Simulation summary

When a Ga atom (bonded to 5 O; 3.91 Å from the defect) at an O vacancy holding one H (charge +1; as H on metal; the missing O was bonded to 4 In; nearest metals In at 1.9 Å, In at 2.3 Å, In at 2.6 Å, In at 2.8 Å and In at 3.3 Å) in In-Ga-O in the amorphous phase (In:Ga at. ratio 3:1) is calculated with LAK on r²SCAN geometries (remark: such values missed their lab check; a learned potential made the glass), the nuclear quadrupole coupling constant C_Q of ⁷¹Ga is 22.8 MHz. When a Ga atom (bonded to 4 O; 3.89 Å from the defect) at interstitial H (charge +1; as a hydroxyl; nearest metals Ga at 2.3 Å, In at 2.6 Å, In at 2.6 Å, Ga at 2.7 Å and Ga at 2.7 Å) in In-Ga-O in the amorphous phase (In:Ga at. ratio 1:2) is calculated with HSE06 on r²SCAN geometries (remark: such values missed their lab check; a learned potential made the glass), the nuclear quadrupole coupling constant C_Q of ⁷¹Ga is 18.0 MHz. When a Ga atom (bonded to 4 O at 1.82 to 1.87 Å) (the higher in coupling of 2 such) in amorphous InGaZnO_x (In/Ga/Zn molar ratio 1/4/1) (melt-quench model no. 8, without defects) is calculated with r²SCAN with semicore states (remark: such values missed their lab check; a learned potential made the glass), the nuclear quadrupole coupling constant C_Q of ⁷¹Ga is 14.0 MHz. We ran LAK on r²SCAN geometries on a Ga atom (bonded to 4 O; 3.86 Å from the defect) at an O vacancy holding one H (charge -1; as H on metal; the missing O was bonded to 1 In and 2 Ga; nearest metals In at 1.8 Å, Ga at 1.8 Å, Ga at 2.4 Å, Zn at 2.8 Å and In at 2.9 Å) in amorphous InGaZnO_x (In/Ga/Zn molar ratio 2/3/1) (remark: such values missed their lab check; a learned potential made the glass; metals trap two of the electrons, and in HSE06 such forms are almost never as stable as charge +1) and found that its nuclear quadrupole coupling constant C_Q of ⁷¹Ga is 13.3 MHz.